With r2SCAN-D4//ωB97X-D3(BJ), we obtain for the gas-phase dissociative ionization e⁻ + ZnMe(NEt2) → ZnMe + NEt2⁺ (rearranged) + 2 e⁻ (remark: not checked against measurements) a thermodynamic threshold (T = 0 K) of 8.14 eV. Calculations on an N atom (in C10H24MoN3; bonded to C and Mo; one of 2 alike) of the adsorbed product of the step N-H* + Mo(NtBu)2(NMe2)2 → N-Mo(NtBu)2(NMe2)* + HNMe2 on (0001) face of beta-Si3N4 bearing 6.0 NH2 and 6.0 NH species per square nanometre (θ = 0.67 nm⁻²) with PBEsol ΔSCF on r2SCAN+rVV10 geometries (remark: its lab check passed, but had no case like this; the product may have lower forms) yield a N 1s core-level binding energy (CLBE, from the surface's pre-adsorption vacuum level, aligned to one measured peak) of 401.47 eV and a N 1s binding energy shift relative to the substrate peak of 0.92 eV.